Simulation summary

At the DFT (r2SCAN) level, Sc<sub>2</sub>AuZn (Fm-3m) shows a density of states at the Fermi level of 0.61 per eV per atom.
According to DFT (r2SCAN), UPtGa (P-62m) has a C11 of 173 GPa, a C12 of 75.7 GPa, a C13 of 111 GPa, a C33 of 222 GPa and a C44 of 59.6 GPa.
At the DFT (r2SCAN) level, Pt<sub>2</sub>Ga<sub>2</sub>Al (P-3m1) shows a K<sub>0</sub> of 162 GPa.
At the r²SCAN+rVV10 level, CuGaBr4 (P-42c) shows an average volume per atom of 27.9 Å^3/atom.
According to r²SCAN+rVV10, Tl<sub>3</sub>AgU<sub>2</sub>Se<sub>6</sub> (C2/m) has a formation enthalpy of -0.97 eV/atom.
According to DFT (r2SCAN), Cs<sub>8</sub>Ga<sub>11</sub>Cl (R-3c) has a formation enthalpy of -0.44 eV/atom.
According to r²SCAN+rVV10, Hg2CdTe2S (Cmc21) has an electron density-of-states effective mass of 0.031 m_0, an effective conduction band density of states (300 K) of 1.4e+17 cm^-3, an energy separation to the next conduction band of 1.05 eV, a hole mass of 0.76 m_0, a DOS effective mass m*<sub>DOS</sub> (holes) of 0.99 m_0 and an effective density of states in the valence band at 300 K of 2.5e+19 cm^-3.
At the hybrid DFT (HSE06) level, LaNiIrGe2 (I-4m2) shows a max. abs. magnetic moment per Ni atom (within atomic spheres) of 0.74 μB and a max. abs. magnetic moment per Ir atom (within atomic spheres) of 0.12 μB.
According to DFT (r2SCAN), SrRhGe<sub>2</sub> (Cmcm) has an electric field gradient V<sub>zz</sub> at Sr of 1.95 ×10²¹ V/m², an electric field gradient asymmetry η at the strontium nucleus of 0.14, a Sr NQCC (absolute value) of 14.4 MHz, a position of the highest-frequency peak in the strontium NQR spectrum of 2.39 MHz, an electric field gradient V<sub>zz</sub> at Rh of 3.22 ×10²¹ V/m² and an electric field gradient asymmetry η at the rhodium nucleus of 0.80.
At the DFT (r2SCAN) level, SrTiF<sub>6</sub> (Fm-3m) shows an electron density-of-states effective mass of 27 m_0, an effective conduction band density of states (300 K) of 3.5e+21 cm^-3, an energy separation to the next conduction band of 0.00 eV, a hole mass of 8.5 m_0, a DOS effective mass m*<sub>DOS</sub> (holes) of 27 m_0 and an effective density of states in the valence band at 300 K of 3.5e+21 cm^-3.
According to DFT (r2SCAN), KAmO<sub>3</sub> (Pm-3m) has a formation enthalpy of -2.42 eV/atom.
At the DFT (r2SCAN) level, La<sub>5</sub>RhIr<sub>2</sub> (Cmcm) shows a formation enthalpy of -0.65 eV/atom.